Calculations on LaRhSi$_2$ in Cmcm, no. 63 with r²SCAN yield a longest center-to-vertex distance in the Si coordination polyhedron of 2.500 angstrom. With r²SCAN, we obtain for HfNb2Pd15Si3 in Cmmm (-1.6% uniaxial strain along [010]) a longest center-to-vertex distance in the Si coordination polyhedron of 2.450 angstrom and an average Poisson strain of 0.500 %.